First-principles data

compound; space group; system; theory; remark; result
Mn₆Ga₅Al; Cmmm; -; PBEsol; -; mean atomic volume 13 A^3/atom
Nb₂Au₃; I4/mmm; (110)-oriented surface, 6.1-Å-thick slab; PBEsol; -; electronic DOS in a window of about ±0.2 eV centered on the Fermi energy 0.816 states/eV per atom
SrMgPdSi₂; I4̄m2; (100)-oriented surface, 8.5-Å-thick slab; HSE06; doubtful: it includes the strain energy of another functional's geometry; surface formation energy 1.1 J m-2
Pd₂PtGe₂; Cmc2₁; -; r2SCAN+SOC; -; mean atomic volume 16 A^3/atom
Cd₂SeTe; Pmn2₁; (110)-oriented surface, 8.0-Å-thick slab; LDA; doubtful: it includes the strain energy of another functional's geometry; surface formation energy 0.6 J m-2
IrPt₃Ge₄; Pm; neutral Ge-site vacancy (V_Ge) (next to 2 Ge, 1 Ir and 5 Pt), supercell of 32 atoms; HSE06; -; electronic DOS in a window of about ±0.4 eV centered on the Fermi energy 0.197 states/eV per atom
K₂MgC₂O₆; R3̄m; substitutional Ag impurity at the Mg site (Ag_Mg), site fraction 1/4; PBEsol; doubtful: the moment doesn't fit the electron count, so bands are partly filled on this k-mesh; "net spin magnetization integrated over the cell 0.777 Bohr magnetons; largest atomic spin magnetic moment 0.246 Bohr magnetons"
SrCaNiZn; R3m; (112̄0)-oriented surface, 6.3-Å-thick slab; r2SCAN+rVV10; -; work function Φ 3.0 eV
MgCu2SnTe4; P-42m; -; PBEsol; -; "single-crystal elastic constant C44 21.61 GPa; νH 0.345"
Mo₃Pt₂N; P4₁32; (001)-oriented surface, 6.8-Å-thick slab; PBEsol; -; computed band gap Eg 0.0 eV
HfZrTi₂As₂; I4mm; (100)-oriented surface, 7.5-Å-thick slab; HISS; doubtful: it includes the strain energy of another functional's geometry; surface formation energy 2.2 J m-2
LaPdHg; P31m; Zn substituting for Pd (next to 6 Hg and 3 La), 1 in 9; PBEsol; -; electronic DOS in a window of about ±0.4 eV centered on the Fermi energy 0.664 states/eV per atom
Pb₃S₂Te; C2/c; (010)-oriented surface, 6.5-Å-thick slab; MACE-MPA-0 (machine-learned potential); -; surface formation energy 0.3 J m-2
Co₂Ni₃Al₂; C2/m; (100)-oriented surface, 7.5-Å-thick slab; r²SCAN; doubtful: it includes the strain energy of another functional's geometry; surface formation energy 2.3 J m-2
FePt₂Ni; P4mm; neutral Fe-site vacancy (V_Fe), supercell of 32 atoms; GAM; -; "electronic DOS in a window of about ±0.4 eV centered on the Fermi energy 1.039 states/eV per atom; spin polarization near the Fermi level -51.15 %; net spin magnetization integrated over the cell 30.96 Bohr magnetons; largest atomic spin magnetic moment 3.120 Bohr magnetons"
YHBrI; P-3m1; sheet, 1 layer; MS0; -; computed smallest direct gap 4.035 eV